Calculated properties

Compound & Symmetry & System & Functional & Formation energy from the elements [eV per atom] \\
\hline
RuCa5 & I4/m & - & r2SCAN+rVV10 & 0.10 \\
NiBeF5 & P4/n & - & r2SCAN meta-GGA & -2.54 \\
Pb2Gd2La4C & I4/mmm & - & r2SCAN+rVV10 & -0.54 \\
Mo2CuO7 & P-1 & - & r2SCAN meta-GGA & -1.76 \\
orthorhombic SnPd & - & - & r2SCAN meta-GGA & -0.51 \\
Sr4Fe3CrO8 & P4/mmm & - & r2SCAN meta-GGA & -2.31 \\
Sr2NI & R-3m & no spin & r2SCAN+rVV10 & -1.35 \\
Zr3Te2 & I4/mmm & - & r2SCAN+D4 & -0.85 \\
LaRh2As2 & P4/nmm & - & r2SCAN meta-GGA & -1.07 \\
MnLiS2 & I-42d & - & r2SCAN meta-GGA & -1.03 \\
Co4MnPr & P63/mmc & - & r2SCAN meta-GGA & -0.03 \\
Bi2YLu & R-3m & - & r2SCAN+rVV10 & -1.03 \\